crystal & symmetry & system & method & result \\
\hline
WRh & P4/nmm & - & DFT-PBEsol & DOS near E$_{F}$ (about ±0.2 eV) 0.861 states/eV per atom; G$_{H}$ 113.8 GPa; polycrystalline Young's modulus (Hill) 304.1 GPa; single-crystal elastic constant C11 412.3 GPa; single-crystal elastic constant C12 293.4 GPa; single-crystal elastic constant C13 246.6 GPa \\
V$_{5}$Hf & P$\bar{3}$m1 & - & DFT-PBEsol & DOS near E$_{F}$ (about ±0.2 eV) 1.556 states/eV per atom; G$_{H}$ 29.02 GPa; polycrystalline Young's modulus (Hill) 82.22 GPa; single-crystal elastic constant C11 199.8 GPa; single-crystal elastic constant C12 173.7 GPa; single-crystal elastic constant C13 131.0 GPa \\
AgY$_{2}$Cd & P4/mmm & biaxial ε$_{∥}$ = +2.4%, (001) plane & HISS & DOS near E$_{F}$ (about ±0.2 eV) 0.518 states/eV per atom; average electron speed at the Fermi level 6.200 10⁵ m/s; ⟨σ$_{∥}$⟩ (tension positive) 3.030 GPa \\
PbZrTe & P4/nmm & - & DFT-r2SCAN & DOS near E$_{F}$ (about ±0.2 eV) 0.282 states/eV per atom \\